DFT results

Task: estimate the SCAN result for Cu2STe (P-4m2) (+2.4% biaxial strain in the (100) plane).
Answer: density of states within about 0.2 eV of the Fermi level 0.632 states/eV per atom and mean Fermi velocity 4.609 10⁵ m/s

Q: What does r²SCAN+rVV10 give for YZn3Ru2 (Cmmm) (on the lattice of YZn3Co2)?
A: The density of states within about 0.2 eV of the Fermi level is 0.466 states/eV per atom.

Q: What does hybrid DFT (HSE06) give for Cu4MnSe4 (I-42m) (at 16 GPa)?
A: The density of states within about 0.2 eV of the Fermi level is 0.291 states/eV per atom, the spin polarisation near the Fermi level is 43.92 % and the largest spin moment on one atom is 3.997 μB.

Task: estimate the r²SCAN+SOC result for famatinite Cu3SbS4 (I-42m).
Answer: density of states within about 0.2 eV of the Fermi level 0.150 states/eV per atom

Task: estimate the AM05 result for Cu2SnTe3 (Imm2) (+3% biaxial strain in the (010) plane, other dimensions held).
Answer: density of states within about 0.2 eV of the Fermi level 0.178 states/eV per atom

Q: What does DFT (LDA) give for PtAu (R-3m)?
A: The density of states within about 0.2 eV of the Fermi level is 0.597 states/eV per atom and the mean Fermi velocity is 6.362 10⁵ m/s.

Task: estimate the DFT-PBEsol result for ZrMo2B2 (I4/mmm).
Answer: density of states within about 0.2 eV of the Fermi level 0.340 states/eV per atom, Drude plasma energy (mean over directions) 5.585 eV, Drude plasma energy (in the basal plane) 5.735 eV, Drude plasma energy (along c) 5.273 eV, resistivity times mean free path, ρλ (mean over directions) 10.87 10⁻¹⁶ Ω m² and resistivity times mean free path, ρλ (in the basal plane) 10.34 10⁻¹⁶ Ω m²

Task: estimate the hybrid DFT (HSE06) result for ordered Hf0.25Zr0.25Ti0.5N (Pmmm).
Answer: density of states within about 0.2 eV of the Fermi level 0.325 states/eV per atom

Task: estimate the DFT-PBEsol result for TiMnPt2 (I4/mmm).
Answer: density of states within about 0.2 eV of the Fermi level 0.753 states/eV per atom, mean Fermi velocity 3.629 10⁵ m/s, spin polarisation near the Fermi level -41.05 %, shear modulus (Hill average) 101.7 GPa, Young's modulus (Hill average) 262.4 GPa and elastic constant C11 283.7 GPa

Task: estimate the DFT-PBEsol result for ordered RuCuZn1.5Cd0.5 (Fmmm).
Answer: density of states within about 0.2 eV of the Fermi level 0.421 states/eV per atom

Q: What does hybrid DFT (HSE06) give for Ta2CoAl3 (R-3m) (at 5 GPa)?
A: The density of states within about 0.2 eV of the Fermi level is 0.494 states/eV per atom.

Q: What does DFT (r2SCAN) give for Hf2Ge (I4/mcm) (-1% uniaxial strain along [110])?
A: The density of states within about 0.2 eV of the Fermi level is 0.336 states/eV per atom, the energy relative to the unstrained cell is 1.374 meV/atom and the uniaxial stress, positive in tension is -2.292 GPa.